## HfTa2MoC3(11-20) slab (R3m), 7.8 Å thick
SevenNet-l3i5 (machine-learned potential) results
E_surf: 2.71 J/m2

## Zr2Ag4Zn3 (Fmmm), (001) surface, 13.4 Å film
SevenNet-l3i5 (machine-learned potential) results
E_surf: 0.83 J/m2